| compound | space group | case | method | surface energy σ [J m⁻²] |
|---|---|---|---|---|
| CuScSrTe3 (0 1 0) | #11 | 10.5 Å thick | HSE06 hybrid DFT | 0.55 |